Simulation summary

PBE0-D3(BJ)//ωB97X-D3(BJ) run on gas-phase ion-pair formation e⁻ + Se(SiMe3)F → SeF⁻ + SiMe3⁺ + e⁻ (remark: not checked against measurements) finished: thermochemical threshold at 0 K = 7.36 eV
CCSD(T)//ωB97X-D3(BJ) run on gas-phase DEA channel Ir(PH3) + e⁻ → Ir⁻ + PH3 (remark: not checked against measurements) finished: thermochemical threshold at 0 K = 0.52 eV
B2GP-PLYP-D3(BJ)//ωB97X-D3(BJ) run on gas-phase dissociative ionization e⁻ + Sn(iPr)(NMe2)3 → Sn(iPr)(NMe2)2 + NMe2⁺ + 2 e⁻ (remark: not checked against measurements; a ground state's spin is unsure; the ion is taken intact, though it has a lower isomer) finished: thermochemical threshold at 0 K = 11.34 eV
CCSD(T)//ωB97X-D3(BJ) run on the gas-phase dissociative ionization e⁻ + TaF3(OH) → TaF3⁺ + OH + 2 e⁻ (remark: not checked against measurements) finished: thermochemical threshold at 0 K = 12.91 eV
r2SCAN-D4//ωB97X-D3(BJ) run on gas-phase electron-impact dissociative ionization SeO2Br2 + e⁻ → Br⁺ + SeO2Br + 2e⁻ (remark: not checked against measurements) finished: thermochemical threshold at 0 K = 13.26 eV
B2GP-PLYP-D3(BJ)//ωB97X-D3(BJ) run on gas-phase electron-impact dissociative ionization AuCl(C2H4) + e⁻ → Cl⁺ + Au(C2H4) + 2e⁻ (remark: not checked against measurements) finished: thermochemical threshold at 0 K = 17.36 eV
PBE0-D3(BJ)//ωB97X-D3(BJ) run on SiCl3⁻ formation from Zr(SiCl3)Cl3 by gas-phase DEA with loss of neutral ZrCl3 (remark: not checked against measurements) finished: thermochemical threshold at 0 K = -0.37 eV
CCSD(T)//ωB97X-D3(BJ) run on the gas-phase dissociative electron attachment e⁻ + Zr(OH)4 → Zr(OH)3 + OH⁻ (remark: not checked against measurements) finished: thermochemical threshold at 0 K = 3.64 eV
r2SCAN-D4//ωB97X-D3(BJ) run on ionizing electron–FeH2(CO) collision producing FeH2 + CO⁺ + 2e in the gas phase (remark: not checked against measurements; a ground state's spin is unsure) finished: thermochemical threshold at 0 K = 14.75 eV
PBE0-D3(BJ)//ωB97X-D3(BJ) run on gas-phase dissociative electron attachment e⁻ + IrMeF → IrMe⁻ + F (remark: not checked against measurements; a ground state's spin is unsure) finished: thermochemical threshold at 0 K = 2.96 eV
r2SCAN-D4//ωB97X-D3(BJ) run on gas-phase electron–SnF3Cl collision process yielding the SnF2Cl⁺ fragment ion, a neutral F atom and 2 free electrons (remark: not checked against measurements) finished: thermochemical threshold at 0 K = 14.11 eV
B2GP-PLYP-D3(BJ)//ωB97X-D3(BJ) run on gas-phase dissociative electron attachment e⁻ + Mg(thd) → Mg + thd⁻, thd: 2,2,6,6-tetramethyl-3,5-heptanedionato (remark: not checked against measurements) finished: thermochemical threshold at 0 K = 0.67 eV
B2GP-PLYP-D3(BJ)//ωB97X-D3(BJ) run on the gas-phase dissociative electron attachment e⁻ + CBrI → CI⁻ + Br (remark: not checked against measurements) finished: thermochemical threshold at 0 K = 0.96 eV
PBE0-D3(BJ)//ωB97X-D3(BJ) run on gas-phase ion-pair formation e⁻ + CF3CF=CHF → CHF=CF⁻ + CF3⁺ + e⁻, parent molecule: (Z)-1,2,3,3,3-pentafluoropropene (remark: not checked against measurements) finished: thermochemical threshold at 0 K = 11.79 eV
r2SCAN-D4//ωB97X-D3(BJ) run on electron-induced dipolar dissociation of gaseous YH3 into H⁻ and YH2⁺ (remark: not checked against measurements) finished: thermochemical threshold at 0 K = 8.48 eV
B2GP-PLYP-D3(BJ)//ωB97X-D3(BJ) run on gas-phase dissociative electron attachment e⁻ + MoO2Cl(OiPr) → MoO2Cl + OiPr⁻ (remark: not checked against measurements) finished: thermochemical threshold at 0 K = 2.76 eV